Simulation summary

Formula & Symmetry & Case & Theory & Remark & Result \\
\hline
cyclic fragment cyclo[CCCHCHCH] adsorbed at the Al/Cu-terminated (001) facet of η2-CuAl, with b < c < a & - & - & optB88-vdW//rev-vdW-DF2 & the same calculation in rev-vdW-DF2 missed its lab check & ΔE$_{form}$ (ref. CH$_4$(g) and H$_2$(g)) 5.54 eV \\
an adlayer of CH3O on Ir(100) & - & 1.19 nm² cell & rev-vdW-DF2 & - & surface work function at 8.4 adsorbates/nm² 3.41 eV; mean atoms-in-molecules (Bader) net charge per adsorbate at 8.4 per square nanometre -0.44 e; surface work function at 10.1 adsorbates/nm² 3.09 eV; mean atoms-in-molecules (Bader) net charge per adsorbate at 10.1 per square nanometre -0.45 e \\
clean β-Ga$_2$O$_3$(010) & - & ligand transfer O* + TiF4 → O-TiF3* + F*, which hands F to a top Ga atom (originally bonded to 3 O), 1.37 nm² cell & r2SCAN+rVV10 & the surface is metastable, as it has a lower form & equilibrium length of the newly formed F-Ga bond in the optimized product structure 1.74 angstrom; equilibrium length of the newly formed Ti-O bond in the optimized product structure 1.80 angstrom \\
gaseous Mo(CO)3(PMe3) & - & name: tricarbonyl(trimethylphosphine)molybdenum & G0W0@ωB97X-D3(BJ)//ωB97X-D3(BJ) & not checked against measurements & IE of occupied level 13, numbered from the top with degenerate levels merged 14.7 eV; IE of occupied level 14, numbered from the top with degenerate levels merged 15.4 eV; IE of occupied level 15, numbered from the top with degenerate levels merged 15.8 eV; IE of occupied level 16, numbered from the top with degenerate levels merged 17.3 eV; IE of occupied level 17, numbered from the top with degenerate levels merged 17.8 eV; IE of occupied level 18, numbered from the top with degenerate levels merged 18.3 eV \\
HCOO adsorbed on Ru(0001) precovered with 1.3 dmpd per nm² & - & 1.59 nm² cell, dmpd: 2,4-dimethylpentadienyl & optB88-vdW//rev-vdW-DF2 & the same calculation in rev-vdW-DF2 missed its lab check on clean surfaces; the clean surface's cell may differ in width & weakening of adsorption relative to the clean surface (positive if weaker) -0.11 eV \\
OH-terminated amorphous InGaZnO$_4$ (6.9 OH nm⁻²) & - & band of the O-H stretch of hydrogen-bonded OH bonded to Ga (one mode per cell) at the reacting site before the step O-HfCl3* + H2O → O-HfCl2(OH)* + HCl (earlier: HfCl4 binds at O-H and loses Cl as HCl), 1.2 nm² cell & rev-vdW-DF2 & one small patch, and a learned potential made the glass; other bonds also changed, which the equation doesn't show & average length of the bonds undergoing the stretching vibration 0.982 angstrom \\
wurtzite AlN & P63mc & Sc on Al's site next to Sc on Al's site, charge 0 & r²SCAN & such values missed their lab check & initial-state ΔBE(N 1s) vs. defect-free crystal (single atom at r = 1.3 Å from defect center) -0.25 eV; initial-state ΔBE(N 1s) vs. defect-free crystal (single atom at r = 2.1 Å from defect center) -0.02 eV; initial-state E$_B$(defective) − E$_B$(pristine) for N 1s, averaged over 2 atoms 2.6 Å from the defect center -0.24 eV; initial-state E$_B$(defective) − E$_B$(pristine) for N 1s, averaged over 2 atoms 3.1 Å from the defect center -0.28 eV; initial-state ΔBE(N 1s) vs. defect-free crystal (single atom at r = 3.5 Å from defect center) -0.12 eV; initial-state ΔBE(N 1s) vs. defect-free crystal (single atom at r = 4.3 Å from defect center) 0.42 eV \\
In$_2$O$_3$ in the Ia-3 structure with 1.56% substitution of In by Hf (4.8×10²⁰ cm⁻³) & - & periodic array of neutral dopants, site beside 6 O, at the undoped r2SCAN lattice, site symmetry 2, no spin-orbit coupling & TASK on r2SCAN geometries & not checked against measurements; another form is close in energy, and other methods may prefer it & band velocity at E$_F$ normalised to the undoped value after correction for band folding by the dopant array 0.99; spectral weight of the unfolded band at the Fermi surface 99 %; Hf-derived fraction of the band at the Fermi level E$_F$ 0.3 %; site-projected band weight at the Fermi surface (replaced atom, before doping) 0.9 % \\
Co at the CSL interface of Mo(110) with two graphene layers & - & one solute atom per 1.12 nm², matched at 16:22 surface cells, rotated by 6.2°, graphene strained by -0.1% and -2.6% & r2SCAN+rVV10 & the same calculation in r2SCAN missed its lab check; an idealized interface, with no sites tried inside the graphene & W$_{sep}$(with solute) − W$_{sep}$(clean) per solute atom (Rice-Wang, solute on the graphene fracture surface) 3.92 eV; solute-induced change in the work of separation per unit area (solute on the graphene fracture surface) 0.56 J/m^2 \\
bare Mo(110) & - & surface Mo atom (bonded to 10 Mo, and to F and Si of the adsorbate; level with the adsorbate-free surface's top heavy atom) beside intact adsorbed SiF2, coverage 0.89 per nm² & r2SCAN+rVV10 & - & shortest Mo–Mo bond length 2.66 angstrom; max. Mo-Mo bond distance 3.18 angstrom; molybdenum–fluorine bond distance to the adsorbate 2.40 angstrom; molybdenum–silicon bond distance to the adsorbate 2.74 angstrom \\
Rh(CH$_2$CHCH$_2$)(CO)$_2$* → Rh(CO)$_2$* + CH$_2$CHCH$_2$* on CH$_2$CHCH$_2$-precovered (2.0 nm⁻²) Al/Rh-terminated RhAl(110) & - & 1.01 nm² cell & rev-vdW-DF2 & the saddle has no imaginary mode on a rigid slab; the saddle is mainly another motion than the bond's breaking & d$_{TS}$(Rh-C), breaking bond 3.40 angstrom; transition-state net Bader charge of the adsorbate -1.61 e; ZPE(TS) − ZPE(reactant state) -0.05 eV \\
gold at the Mo(110)//bcc Ta(110) coincidence interphase boundary & - & one solute atom per 0.63 nm², matched at 9:8 surface cells, rotated by 19.5°, Ta strained by 1.1% and 1.1% & r²SCAN & this method missed its lab check; an idealized interface, with no sites tried inside the Ta; an atom of the conductor has entered the other material & Rice-Wang embrittlement energy per solute atom, signed negative for embrittlers and positive for cohesion enhancers, solute ending up on the Mo fracture surface -1.83 eV; solute-induced change in work of separation, with the solute on the Mo side after fracture -0.46 J/m^2 \\
bond-breaking attack of HF with H$_3$O⁺ on the Si–Si bond of the Si model cluster SiH(OH)$_2$-SiH$_3$ in water & - & 3 further explicit waters, etchant at 1 mol/L, its parts already together, associative path & PBE0-D3(BJ)/SMD//B3LYP-D4 & this method missed its lab check & Gibbs energy of activation at 25 °C taken as the largest increase from the reactants or any preceding minimum 102.1 kJ mol⁻¹; log10 of the pseudo-first-order Eyring rate constant per bond in s⁻¹ at 25 °C and 1 mol/L preassociated etchant -5.1 \\
2H-stacked WSe$_2$ (P63/mmc) in which bromine substitutes for 1.56% of the selenium atoms (impurity density 5.0×10²⁰ cm⁻³) & - & bulk layered crystal, periodic array of neutral dopants, at the undoped r2SCAN+rVV10 lattice, no spin-orbit coupling & r2SCAN on r2SCAN+rVV10 geometries & not checked against measurements & dopant-induced VB edge shift (host-core reference) -0.022 eV; unfolded spectral weight of the valence band maximum 99 %; percentage contribution of bromine to the valence band maximum (VBM) 0.1 %; doping-induced conduction band edge shift (aligned at the host cores) -0.069 eV; Bloch spectral weight of the CB edge 92 %; CBM weight on Br 2.4 % \\
cubic GaAs & - & interstitial Ti, net spin 2 μB at charge +2 and 3 μB at charge +1 & r²SCAN & such values missed their lab check & Franck–Condon shift d$_{FC}$ in charge state +2, from the geometry of charge state +1 0.10 eV; HR factor, q = +2, starting at the q = +1 geometry 6.0; ħΩ (charge +2, +2/+1 configuration coordinate) 16 meV; Franck–Condon shift d$_{FC}$ in charge state +1, from the geometry of charge state +2 0.11 eV; HR factor, q = +1, starting at the q = +2 geometry 6.0; ħΩ (charge +1, +2/+1 configuration coordinate) 17 meV \\
Al$_{0.75}$Sc$_{0.25}$N:O in the held-flat layered hexagonal structure, O on 6.25% of anion sites, compensating cation vacancies on 2.08% of cation sites & - & clamped to the wurtzite phase's (0001) plane at +1% biaxial strain, one quasi-random Al35Sc12N45O3 cell & r²SCAN & not checked against measurements & energy relative to the wz film 229.3 meV per formula unit \\
c-BN & - & C-for-N substitution adjacent to a B vacancy defect, charge -1, spin 1/2, about Cs symmetry, nucleus: B with 4 N at 1.52 to 1.59 Å, 1.52 Å from the atom with the most spin, mean of 2 alike, the lower in isotropic coupling's size of 2 such & DD-PBE0 on HSE06 geometries & - & isotropic ¹¹B hyperfine coupling constant -10.7 MHz; axial part b of the boron-11 hyperfine tensor (where A∥ = a + 2b) 2.53 MHz; C$_Q$(¹¹B) -0.52 MHz; Voronoi spin population of the atom 0.000 electrons \\
Al(N(CH$_3$)$_2$)Cl$_2$ adsorbed at the Al/Ru-terminated (110) face of RuAl & - & - & detailed balance with unit sticking on RPBE//rev-vdW-DF2 & the same calculation in rev-vdW-DF2 missed its lab check on binding energies & log10(k$_{des}$/s⁻¹) at 200 °C 6.6; log10(k$_{des}$/s⁻¹) at 300 °C 8.6; log10(k$_{des}$/s⁻¹) at 400 °C 10.0 \\
antipolar o-HfO$_2$ (Pbca) with 6.25% of cation sites occupied by La and 6.25% by Nb & - & clamped to the polar phase's (001) plane at -2% biaxial strain, in its own lowest orientation, one quasi-random Hf28La2Nb2O64 cell & r²SCAN & not checked against measurements & smallest pseudocubic lattice constant 4.969 angstrom; b$_{pc}$ (a$_{pc}$ ≤ b$_{pc}$ ≤ c$_{pc}$) 5.171 angstrom; long-axis lattice parameter of the pseudocubic cell 5.258 angstrom \\
alpha-cristobalite SiO$_2$ (101) surface carrying 4.9 × 10¹⁴ single silanols/cm² & - & band of the skeletal bend at CH bonded to two C and Ru (mixed with the antisymmetric Ru-C stretch of CH bonded to two C and Ru; the lower in wavenumber of 2 such; one mode per cell) at the reacting site before the step O-Ru(EtCp)* + N2H4 → O-Ru(NHNH2)* + EtCpH (earlier: Ru(EtCp)(dmpd) binds at O-H and loses dmpd as Hdmpd; dmpd = 2,4-dimethylpentadienyl), 1.6 nm² cell & PBEsol & not checked against measurements; another conformer than in r2SCAN+rVV10 & per-cell infrared absorption intensity for light polarized normal to the surface 3.5 km/mol \\
gaseous GeH3(OSiMe3) & - & name: (trimethylsiloxy)germane & binary-encounter-Bethe (BEB) theory on G0W0 levels//ωB97X-D3(BJ) & not checked against measurements & position of the maximum in the electron ionisation cross-section 70 eV \\
amorphous indium gallium zinc oxide with an atomic ratio of In:Ga:Zn = 1:2:1 & - & O atom (bonded to 1 In, 1 Ga and 1 Zn; 3.85 Å from the defect) at interstitial H (charge +1; as a hydroxyl; nearest metals Ga at 2.5 Å, Zn at 2.5 Å, Zn at 2.6 Å, In at 2.8 Å and Ga at 3.0 Å) & r²SCAN & such values missed their lab check; a learned potential made the glass & ¹⁷O quadrupole coupling constant (C_Q) 6.17 MHz; η$_Q$ 0.46 \\
second intermediate in the aqueous cleavage of the Si-O bond of SiF3-OGa(OH)2(H2O) (a cluster model of a silicate of Ga) by acid hydrolysis with H3O⁺ & - & 3 further explicit waters, etchant at 1 mol/L, associative path; at this point: adduct & B3LYP-D4/C-PCM & - & Si(central)–O(leaving) bond length 1.622 angstrom \\
WSi2 & I4/mmm & interstitial F, most stable site, F next to 1 Si and 1 W, F taken from HF with release of H2 & r²SCAN & not checked against measurements & heat of solution without zero-point correction 5.65 eV; E$_{sol}$ (with ZPE) 5.61 eV \\